| formula | symmetry | system | method | remark | result |
|---|---|---|---|---|---|
| SrMgPtGa2 | Imm2 | - | r2SCAN+SOC | doubtful: it includes the strain energy of another functional's geometry | formation energy -0.68 eV per atom |
| Au4PdIr3La8 | R-3m, rhombohedral | neutral La vacancy defect (Vac_La) (next to 3 Au, 2 Ir and 1 Pd), 32 atoms per supercell | vdW-DF-C09 | - | density of states within about 0.4 eV of the Fermi level 0.618 states/eV per atom |